{"formula": "Bi5Sb7", "sg": "No. 8", "xc": "PBEsol", "bulk modulus B [GPa]": 41}
{"formula": "MgMoO4", "sg": "C2/c", "xc": "PET-MAD-S 1.6+D3(BJ) (machine-learned potential)", "bulk modulus B [GPa]": 57}
{"formula": "Be2C", "sg": "Fm-3m", "xc": "WC", "bulk modulus B [GPa]": 204}
{"formula": "Pt4NiAlCo4", "sg": "No. 65", "xc": "EAM (force field)", "bulk modulus B [GPa]": 199}
{"formula": "TaMoAs2", "sg": "P-3m1", "xc": "MACE-MPA-0 (machine-learned potential)", "bulk modulus B [GPa]": 181}
{"formula": "Mg2Sc3Hf", "sg": "No. 123", "xc": "PBEsol", "bulk modulus B [GPa]": 58}
{"formula": "BaPdIn", "sg": "No. 189", "xc": "PBEsol", "bulk modulus B [GPa]": 52}
{"formula": "SnSi7C8", "sg": "No. 42", "xc": "PET-OMat-S (machine-learned potential)", "bulk modulus B [GPa]": 192}
{"formula": "La5CoAu2", "sg": "Pbam", "xc": "PBEsol", "bulk modulus B [GPa]": 54}
{"formula": "RhAsSe", "sg": "No. 198", "xc": "PBEsol", "bulk modulus B [GPa]": 152}
{"formula": "Fe2Rh6B", "sg": "No. 225", "xc": "r2SCAN", "bulk modulus B [GPa]": 237}
{"formula": "Mg8Ag2In", "sg": "No. 44", "xc": "PBEsol", "bulk modulus B [GPa]": 47}